Computed values

Calculations on a neutral Zn vacancy in Ti₂ZnSn (space group P4/mmm) (32-atom cell) with DFT-PBEsol yield an electronic density of states near the Fermi level (within about 0.4 eV) of 0.861 states/eV per atom. Calculations on Ti₃MoNi₂ (space group P4/mmm) with EAM (force field) (remark: doubtful: it relaxed to a cell whose proportions differ from the given one's by over 8%) yield an average volume per atom of 15 Å³/atom. With DFT-r2SCAN, we obtain for PtNi₂ (space group C2/m) an average volume per atom of 12 Å³/atom. With DFT-HSE06, we obtain for Sr3Zn2Sn2 (space group Immm) (remark: doubtful: it includes the strain energy of another functional's geometry) a heat of formation of -0.5 eV atom⁻¹.